We ran r²SCAN+rVV10 on monoclinic thallium actinium iodide (TlAc4I5) in C2/m, No. 12 and found that its average Bader charge of Tl is -2.40 e, its average Bader charge of Ac is 1.64 e and its average Bader charge of I is -0.83 e. We ran DFT (r2SCAN) on monoclinic rubidium thallium neptunium oxide (Rb2Tl3NpO6) in C2/m, No. 12 and found that its average Bader charge of Rb is 0.84 e, its average Bader charge of Tl is 0.68 e, its average Bader charge of Np is 2.86 e and its average Bader charge of O is -1.10 e. We ran DFT (r2SCAN) on Ag2SiS3 in C2/c and found that its average Bader charge of Ag is 0.45 e, its average Bader charge of Si is 2.58 e and its average Bader charge of S is -1.16 e. We ran DFT (r2SCAN) on MoNi2Pd in P4/mmm and found that its average Bader charge of Mo is 0.54 e, its average Bader charge of Ni is -0.14 e and its average Bader charge of Pd is -0.25 e. When Be2Si2As3P in C2 is calculated with DFT (r2SCAN), the average Bader charge of Be is 1.58 e, the average Bader charge of Si is 1.57 e, the average Bader charge of As is -1.47 e and the average Bader charge of P is -1.87 e. We ran r²SCAN+rVV10 on trigonal TaNb2Se2S4 in P3m1, No. 156 and found that its average Bader charge of Ta is 1.62 e, its average Bader charge of Nb is 1.75 e, its average Bader charge of Se is -0.79 e and its average Bader charge of S is -0.88 e. When orthorhombic titanium gallium germanide (TiGaGe) in Cmcm, No. 63 is calculated with DFT (r2SCAN), the average Bader charge of Ti is 1.25 e, the average Bader charge of Ga is -0.32 e and the average Bader charge of Ge is -0.93 e. We ran DFT (r2SCAN) on Nb2Rh5Ga in Pbam and found that its average Bader charge of Nb is 1.47 e, its average Bader charge of Rh is -0.67 e and its average Bader charge of Ga is 0.43 e. When K3AgCu2Br8 in P-3m1 is calculated with r²SCAN+U+rVV10, the average Bader charge of K is 0.88 e, the average Bader charge of Ag is 0.63 e, the average Bader charge of Cu is 0.64 e and the average Bader charge of Br is -0.57 e. When hexagonal Yb-Cu-Pb compound YbCuPb in P63/mmc, No. 194 is calculated with DFT (r2SCAN), the average Bader charge of Yb is 1.38 e, the average Bader charge of Cu is -0.45 e and the average Bader charge of Pb is -0.93 e. When tetragonal dysprosium selenide (DySe2) in P4/nmm, No. 129 is calculated with DFT (r2SCAN), the average Bader charge of Dy is 1.88 e and the average Bader charge of Se is -0.94 e. When PtCuAg2 in P4mm is calculated with DFT (r2SCAN), the average Bader charge of Pt is -0.39 e, the average Bader charge of Cu is 0.28 e and the average Bader charge of Ag is 0.06 e. When monoclinic potassium bismuth oxide (K5BiO5) in C2/c, No. 15 is calculated with DFT (r2SCAN), the average Bader charge of K is 0.82 e, the average Bader charge of Bi is 2.35 e and the average Bader charge of O is -1.29 e. We ran DFT (r2SCAN) on tetragonal Pt-Zn-Al compound Pt4ZnAl3 in I4/mmm, No. 139 and found that its average Bader charge of Pt is -1.74 e, its average Bader charge of Zn is 0.56 e and its average Bader charge of Al is 2.13 e. We ran r²SCAN+rVV10 on triclinic C21H16Cl2O in P-1, No. 2 and found that its average Bader charge of C is 0.03 e, its average Bader charge of H is 0.06 e, its average Bader charge of O is -1.20 e and its average Bader charge of Cl is -0.25 e. When monoclinic C8HN4O2Rb in P21/c, No. 14 is calculated with r²SCAN+rVV10, the average Bader charge of Rb is 0.91 e, the average Bader charge of C is 0.78 e, the average Bader charge of O is -1.22 e, the average Bader charge of N is -1.30 e and the average Bader charge of H is 0.51 e.